Simulation summary

| Crystal | Space group | System | Method | Remark | Result |
|---|---|---|---|---|---|
| surface-fluorinated α-Al$_{2}$O$_{3}$(0001), 10.2 F nm⁻² | - | top Al atom (originally bonded to 3 F and 3 O) carrying 3 CF3COO (the surface has 3 F fewer), for a reconstructed variant of the surface, lateral cell area 1.37 nm² | r2SCAN+rVV10 | a state may be metastable; the surface has many rebuilt forms, and lower ones may exist | Al Bader charge 2.62 e; total Bader charge on the ligands -2.61 e; displacement of the Al atom away from the surface 0.43 Å; shortest Al-surface bond distance, d$_{min}$ 1.82 Å; number of bonds anchoring the aluminum atom to the surface that remain 3 |
| Al_Ti in an amorphous-ZrO$_{2}$ stack between TiN(001) electrodes carrying 5.2×10¹⁴ additional O per cm² | - | at interface 1 in the electrode's terminating plane, bound to 5 N + 1 O, defect density 8.6×10¹³ per cm² | DFT (PBEsol) | one site in one model | Bader charge on Al 2.47 e |
| MgZnO2 | Pmc21 | Al on Mg's site, an ordered alloy | r2SCAN meta-GGA | - | net atomic charge of Al from Bader analysis, defect charge state +1 2.56 e |